| Crystal | Symmetry | System | Method | Result |
|---|---|---|---|---|
| Sc₃IrAl₃Ge₂ | P6̄2m | - | r²SCAN | V_zz(Ir) -1.50 ×10²¹ V/m²; Ir-site field-gradient asymmetry parameter 0.00 |
| wurtzite-stannite copper zinc silicon sulfide | - | manganese substitutional on zinc (Mn_Zn), in the growth environment that most promotes this defect | r2SCAN with HSE06 band edges | formation energy (charge 0, Fermi level at VBM) -0.01 eV |